DFT (r2SCAN) gives RuLaSiN (P4/nmm, no. 129) a computed electronic band gap of 0.00 eV.